Calculated properties

compound  space group  case  theory  remark  result
ScBiRu2O6  R3  Mg substituting for Sc, 1 in 4  DFT-PBEsol  doubtful: the average over energy may be far from the value at the Fermi level itself, and can even change the other way  DOS near EF (about ±0.4 eV) 0.694 states/eV per atom
orthorhombic Ni₆Pt₅V  Immm, no. 71  (001) surface, 5.6 Å slab  DFT-PBEsol  -  net spin moment 0.24 μ_B/atom
InSeO3F  P-1  (001) surface, 19.6 Å film  DFT-PBEsol  -  electron affinity 4.05 eV
monoclinic CdSSeZn  Pm, no. 6  (010) surface, 18.1 Å slab  DFT-HSE06  -  IP 6.34 eV
triclinic BrClI₂Zr₂  P1, no. 1  -  rVV10  -  volume 29.7 Å³ per atom
ScPd  Pm-3m  -  vdW-DF2  -  DOS near EF (about ±0.4 eV) 0.784 states/eV per atom
cubic BCo₆Ti₂  Fm-3m, no. 225  Ru on the Co site (RuCo), 1/24 substitution  r2SCAN+rVV10  doubtful  DOS near EF (about ±0.4 eV) 0.416 states/eV per atom; spin polarization near the Fermi level -58.98 %; total magnetization of the cell 12.37 μ_B; max. atomic spin moment ms 0.967 μ_B
half-Heusler HfRhAs  F-43m  -  DFT-r2SCAN  -  electron band mass 0.22 m_e
MoS₄V  -  neutral vanadium-on-Mo antisite defect in a sheet, supercell size: 36 atoms, reference: pure elements  PET-OMat-S (machine-learned potential)  -  ΔEf 0.08 eV
rhombohedral Mo₇Ti  R-3m, no. 166  -  DFT-PBEsol  -  DOS near EF (about ±0.4 eV) 0.544 states/eV per atom
orthorhombic F₈PdPt  Imm2, no. 44  -  DFT-HSE06  -  calculated E_gap 2.55 eV
rhombohedral In₂N₃Ti₅  R-3m, no. 166  Bi on the In site (BiIn), 1/8 substitution  DFT-PBEsol  -  DOS near EF (about ±0.4 eV) 0.550 states/eV per atom
Cs2LaBiSe4  P2/m  Ge substituting for Bi, 1 in 4  DFT-HSE06  -  calculated width of the largest electronic gap close to EF 1.401 eV; calculated gap between the highest occupied and lowest unoccupied levels 0.470 eV; total magnetization of the cell 1 μ_B; max. atomic spin moment ms 0.151 μ_B
cubic calcium gallate  Fd-3m, no. 227  Cd on the Ca site (CdCa), 1/4 substitution  DFT-HSE06  doubtful: it includes the strain energy of another functional's geometry  substitutional energy 3.45 eV
hexagonal AlIrLa  P-62m, no. 189  (10-10) surface, 6.1 Å slab  DFT-r2SCAN  -  DOS near EF (about ±0.2 eV) 0.523 states/eV per atom
SnP2O6F2  P-3  sheet, 1 layer  HSEsol  -  calculated E_gap 6.75 eV